{"formula": "MnNa3O4", "sg": "Pmn21", "xc": "r2SCAN+U", "D_calc [g/cm3]": 2.68, "decomposition energy (negative if stable) [meV atom⁻¹]": 1}
{"formula": "MnHfN2", "sg": "P63mc", "xc": "r²SCAN", "ΔHf [eV per atom]": -1.3}
{"formula": "Sn2InRh4Co2Ti2Li", "sg": "I4/mmm", "xc": "PBEsol", "D_calc [g/cm3]": 9.41, "decomposition energy (negative if stable) [meV atom⁻¹]": 27, "density of states at the Fermi level [per eV per atom]": 0.36}
{"formula": "AuFeCs2Cl6", "sg": "I4/mmm", "xc": "r2SCAN+U+rVV10", "D_calc [g/cm3]": 4.49, "decomposition energy (negative if stable) [meV atom⁻¹]": 74}